First-principles data

When AsGe2Ir3Rb2 (Cmcm) is calculated with DFT (r2SCAN), the rigidity modulus is 27 GPa and the Young's modulus (Y) is 68 GPa.
We ran DFT (r2SCAN) on NiInRh2O6 (R3) and found that its rigidity modulus is 63 GPa and its Young's modulus (Y) is 171 GPa.
When CaHfSe6Y2 (C2/m) is calculated with r²SCAN+rVV10, the rigidity modulus is 27 GPa and the Young's modulus (Y) is 66 GPa.
We ran DFT (r2SCAN) on Au2C2Ta3 (R-3m) and found that its rigidity modulus is 99 GPa and its Young's modulus (Y) is 259 GPa.
We ran DFT (r2SCAN) on B4CsNO2Sc4 (R3m) and found that its rigidity modulus is 103 GPa and its Young's modulus (Y) is 252 GPa.
We ran r²SCAN+U on Bi4FeAl3O12 (R3c) and found that its rigidity modulus is 60 GPa and its Young's modulus (Y) is 155 GPa.
We ran DFT (r2SCAN) on Na2Pt2CuAg (C2/m) and found that its rigidity modulus is 45 GPa and its Young's modulus (Y) is 116 GPa.
When Pd27Sn26Ti25 (R3) is calculated with DFT (r2SCAN), the rigidity modulus is 41 GPa and the Young's modulus (Y) is 112 GPa.